Computed values

Within DFT-r2SCAN, interstitial Rh (Rh<sub>i</sub>) diffusion in hafnium(III) nitride (HfN) (#225) (remark: not checked against measurements) is found to have a migration barrier (in all three dimensions) of 0.94 eV, a solution energy at the highest saddle (against bulk Rh) of 9.08 eV, an energy of the true interstitial above the lowest form, where it takes a host atom's site of 0.65 eV and a migration barrier as a true interstitial, never resting on a host atom's site of 0.29 eV.
Within DFT-PBEsol, diffusion of the pair of substitutional P and a vacancy on Al sites along the (112)[1-10] symmetric tilt grain boundary in θ-CuAl2 (remark: not checked against measurements; a lower path may exist) is found to have a migration barrier (along [11-1]) of 1.13 eV.
Within DFT-r2SCAN, Ni diffusion via vacancies in iridium monosilicide (IrSi) (#62) (on Si's site, paired with a vacancy of Si, axes b < a < c) (remark: not checked against measurements; an upper bound; activation energies built on it missed their lab check) is found to have a migration barrier (along [010]) of 0.61 eV, a upper bound on the migration barrier (in all three dimensions) of 1.54 eV and a top of the highest hop in which the guest moves (above the lowest guest-vacancy pair) of 0.35 eV.
Sb diffusion via vacancies in titanium monosilicide (TiSi) (#62) (on Si's site, paired with a vacancy of Si, axes b < c < a) was studied in optB86b-vdW on r²SCAN geometries (remark: not checked against measurements; activation energies built on it missed their lab check), where its migration barrier (along [010]) equals 3.81 eV, its upper bound on the migration barrier (in all three dimensions) equals 3.90 eV and its top of the highest hop in which the guest moves (above the lowest guest-vacancy pair) equals 0.47 eV.
Within RPBE, diffusion of the pair of substitutional B and a vacancy on Si sites along the coincidence interface of C54 TiSi2(001) with Si-terminated 3C-SiC(111) (matched at 3:7 surface cells, rotated by 10.7°, SiC strained by 1.6% and 1%, with a the shortest axis and c the longest) (remark: the same calculation in r2SCAN missed its lab check; an idealized interface) is found to have a migration barrier (along [110]) of 1.72 eV, a migration barrier (in the plane, perpendicular to [110]) of 1.72 eV, a migration barrier in the easiest direction minus the bulk's of 0.85 eV and a migration barrier in the easiest direction minus the bulk's, plus the segregation energy of -1.81 eV.
Within PBEsol on r²SCAN geometries, interstitial Ge (Ge<sub>i</sub>) diffusion in vanadium(III) nitride (VN) (#187) (remark: not checked against measurements) is found to have a migration barrier (in all three dimensions) of 1.59 eV, a solution energy at the highest saddle (against bulk Ge) of 13.33 eV, an energy of the true interstitial above the lowest form, where it takes a host atom's site of 0.23 eV and a migration barrier as a true interstitial, never resting on a host atom's site of 1.36 eV.
Vacancy-mediated Ti diffusion on the Al sublattice in zinc-blende aluminium arsenide (#216) (path: the lowest for long-range travel, charge -2) was studied in DFT-r2SCAN (remark: not checked against measurements), where its migration barrier equals 1.69 eV, its migration volume (positive if pressure raises the barrier) equals -3.4 Å³, its slope of the migration barrier with tensile biaxial strain in the (001) plane (minimum over orientations) equals -19 meV/%, its slope of the migration barrier with tensile biaxial strain in the (001) plane (maximum over orientations) equals 88 meV/%, its slope of the migration barrier with tensile strain under uniaxial stress along [110] (minimum over orientations) equals -26 meV/% and its slope of the migration barrier with tensile strain under uniaxial stress along [110] (maximum over orientations) equals 65 meV/%.
Co diffusion via vacancies in AlMo<sub>3</sub> (#223) (on Mo's site, paired with a vacancy of Mo) was studied in PBEsol on r²SCAN geometries (remark: not checked against measurements; an upper bound; activation energies built on it missed their lab check), where its migration barrier (along [001]) equals 2.95 eV, its upper bound on the migration barrier (in all three dimensions) equals 3.09 eV and its top of the highest hop in which the guest moves (above the lowest guest-vacancy pair) equals 2.30 eV.
Within DFT-r2SCAN, K diffusion via vacancies in zirconium boride (ZrB<sub>2</sub>) (#191) (on Zr's site, paired with a vacancy of Zr) (remark: not checked against measurements; activation energies built on it missed their lab check) is found to have a migration barrier (within the (001) plane) of 4.96 eV, a upper bound on the migration barrier (in all three dimensions) of 8.14 eV and a top of the highest hop in which the guest moves (above the lowest guest-vacancy pair) of 1.72 eV.
the palladium adatom on the Si termination of MnP-type PdSi(001) (ideal cut, lowest-energy termination) was studied in DFT-r2SCAN (remark: this method missed its lab check on pure metals' adatoms; its lowest form is 2 × Si vacancy plus 2 × Si adatom plus Pd adatom; a lower path may exist; a lower form of the defect may exist; may depend on the cell's size; this ideal face wouldn't be stable in equilibrium), where its migration barrier (along [010]) equals 1.27 eV, its migration barrier counted from the lowest metastable state on its path (along [010]) equals 1.13 eV, its saddle-point energy relative to the unreconstructed defect (along [010]) equals 0.67 eV, its migration barrier (across [010]) equals 1.70 eV, its migration barrier counted from the lowest metastable state on its path (across [010]) equals 1.25 eV and its saddle-point energy relative to the unreconstructed defect (across [010]) equals 1.10 eV.
Fe diffusion via vacancies in tantalum(IV) carbide (TaC) (#225) (on Ta's site, paired with a vacancy of Ta) was studied in optB86b-vdW on r²SCAN geometries (remark: not checked against measurements; activation energies built on it missed their lab check), where its migration barrier (in all three dimensions) equals 4.30 eV and its top of the highest hop in which the guest moves (above the lowest guest-vacancy pair) equals 1.61 eV.
Within PBEsol on r²SCAN geometries, Bi diffusion via vacancies in AlIr (#221) (on Al's site, paired with a vacancy of Al) (remark: not checked against measurements; an upper bound; activation energies built on it missed their lab check) is found to have a migration barrier (in all three dimensions) of 2.03 eV and a top of the highest hop in which the guest moves (above the lowest guest-vacancy pair) of 1.21 eV.
Within PBEsol on r²SCAN geometries, Ag diffusion via vacancies in niobium trialuminide (NbAl<sub>3</sub>) (#139) (on Al's site, paired with a vacancy of Al) (remark: not checked against measurements; activation energies built on it missed their lab check) is found to have a migration barrier (within the (001) plane) of 1.48 eV, a upper bound on the migration barrier (in all three dimensions) of 1.64 eV and a top of the highest hop in which the guest moves (above the lowest guest-vacancy pair) of 1.51 eV.
Within optB86b-vdW on r²SCAN geometries, Ga diffusion via vacancies in tungsten monocarbide (WC) (#187) (on C's site, paired with a vacancy of C) (remark: not checked against measurements; activation energies built on it missed their lab check) is found to have a migration barrier (within the (001) plane) of 3.22 eV, a upper bound on the migration barrier (in all three dimensions) of 5.85 eV and a top of the highest hop in which the guest moves (above the lowest guest-vacancy pair) of 2.05 eV.
diffusion of the interstitial H along the coincidence interface of Al3Sc(111) with N-terminated TiN(111) (matched at 1:4 surface cells, rotated by 0°, TiN strained by -3.4% and -3.4%) was studied in DFT-PBEsol (remark: the same calculation in r2SCAN missed its lab check; an idealized interface), where its migration barrier (along [10-1]) equals 0.63 eV, its migration barrier (along [-12-1]) equals 0.63 eV, its migration barrier in the easiest direction minus the bulk's equals 0.43 eV and its migration barrier in the easiest direction minus the bulk's, plus the segregation energy equals -0.34 eV.
diffusion of the pair of substitutional As and a vacancy on Si sites in bulk C11b MoSi2 was studied in RPBE (remark: not checked against measurements), where its migration barrier equals 0.83 eV.